Simulation summary

At the MACE-MPA-0 (machine-learned potential) level, LuNbC2 (space group R-3m) shows a bulk modulus K of 220 GPa.

According to PET-OMat-S (machine-learned potential), ZnHg2Te3 (space group C2, no. 5) has a bulk modulus K of 16 GPa.

At the Stillinger-Weber (force field) level, CdZnTe2 (space group I-42d) shows a bulk modulus K of 48 GPa.

At the GFN1-xTB (tight binding) level, SnMo3S8 (space group P-6m2, no. 187) (remark: doubtful: it relaxed to a cell whose proportions differ from the given one's by over 8%) shows a bulk modulus K of 63 GPa.

At the r²SCAN level, InScYN3 (space group P3m1, no. 156) shows a bulk modulus K of 186 GPa.

At the PET-OMat-S (machine-learned potential) level, Sn2CuAgNi4 (space group Pm, no. 6) shows a bulk modulus K of 139 GPa.

According to PBE, Cd3SeTe2 (space group Imm2, no. 44) has a bulk modulus K of 38 GPa.

At the r²SCAN level, pyrite IrO2 shows a bulk modulus K of 327 GPa.

At the PET-OMAD-S (machine-learned potential) level, AlInS3 (space group P63/mmc, no. 194) shows a bulk modulus K of 82 GPa.

According to MACE-MPA-0 (machine-learned potential), TaCoNi2Al2 (space group Amm2) (remark: doubtful: it relaxed to a cell whose proportions differ from the given one's by over 8%) has a bulk modulus K of 183 GPa.

According to PBEsol, In3Mg (space group Pm-3m, no. 221) has a bulk modulus K of 46 GPa.

At the optB88-vdW level, trigonal Se (remark: doubtful: it relaxed to a cell whose proportions differ from the given one's by over 8%) shows a bulk modulus K of 24 GPa. As measured, it has a bulk modulus of 8.3 GPa (298 K).